Calculated properties

crystal & system & method & remark & smallest-magnitude principal value of the ⁷³Ge hyperfine tensor [MHz] & ⁷³Ge hyperfine principal value A2 (ordered by magnitude) [MHz] & largest-magnitude principal value of the ⁷³Ge hyperfine tensor [MHz] \\
\hline
zinc-blende SiGe & germanium vacancy, an ordered alloy, charge -3, spin 1/2, about C2v symmetry, nucleus: Ge with 4 Si at 2.40 to 2.47 Å, 2.47 Å from the atom with the most spin, mean of 4 alike & HSE06 & a lower, rearranged state exists; the state is in doubt; the isotropic part lacks core polarization & -1.75 & -2.13 & -2.98 \\
tetragonal GeO2 & germanium vacancy, charge -2, spin 1, about Ci symmetry, nucleus: Ge with 6 O at 1.77 to 1.95 Å, 3.5 Å from the atom with the most spin, mean of 2 alike & HSE06 & the isotropic part lacks core polarization & 0.56 & 0.63 & 0.67 \\